Calculated properties

## PdAg$_5$Sn$_2$ (Pmm2, #25), (100)-plane biaxial strain: +1%
GGA-PBE results
maximum first-shell bond length around palladium: 3.063 angstrom
strain perpendicular to the (100) plane: -0.904 %